{"compound": "C substituting for Si at the (101) twin boundary in C54 TiSi2", "system": "substituting for Si 1.2 Å from the boundary plane, one solute atom per 0.80 nm², with a the shortest axis and c the longest", "method": "r2SCAN", "remark": "not checked against measurements", "E_seg relative to a substitutional site in bulk TiSi2 (negative if bound) [eV]": -0.42}